At the optB88-vdW//rev-vdW-DF2 level, the elementary step CH3N(C)CH3* + O* → CH3N(C)CH2* + OH* on Ru(0001) (remark: the same calculation in rev-vdW-DF2 missed its lab check) shows an activation barrier from reactants adsorbed at infinite separation of 1.71 eV. According to optB88-vdW//rev-vdW-DF2, MoO2F2_ads + AlH2_ads → AlH2F_ads + MoO2F_ads over Mo(110) (remark: the same calculation in rev-vdW-DF2 missed its lab check; a lower path, on which other bonds change too, may exist) has an activation barrier from reactants adsorbed at infinite separation of 0.48 eV.